Simulation summary

formula & space group & functional & remark & result \\
\hline
La$_{2}$Pd$_{5}$Zn & #107 & r2SCAN & elastically unstable & elastic constant (C11) 46.2 GPa; elastic constant (C12) 158 GPa; elastic constant (C13) 55.0 GPa; elastic constant (C33) 97.3 GPa; elastic constant (C44) 12.4 GPa; elastic constant (C66) 15.3 GPa \\
Ca2Ir4SnGe3 & P-4m2 & r2SCAN & - & electrons per atom (filled shells, Ir 5d) 8.3; band centre from the Fermi level (filled shells, Ir 5d) -2.98 eV; electrons per atom (filled shells, Sn 5s) 1.4; band centre from the Fermi level (filled shells, Sn 5s) -8.32 eV; electrons per atom (filled shells, Sn 5p) 2.7; band centre from the Fermi level (filled shells, Sn 5p) -4.19 eV \\
Tl4MnCl6 & P4/mnc & r²SCAN+U+rVV10 & - & sizes of spin moments (with spin-orbit coupling, Mn) 4.47 μB \\
BaAsF & #12 & r²SCAN+rVV10 & - & electrons per atom (filled shells, F 2p) 5.7; band centre from the Fermi level (filled shells, F 2p) -6.31 eV \\